First-principles data

compound  space group  system  theory  lowest optical phonon at the zone centre (negative if imaginary) [cm⁻¹]
GeC2N4  Pn-3m  same cell size and shape as SiC2N4  PET-MAD-S 1.6+D3(BJ) (machine-learned potential)  -313.3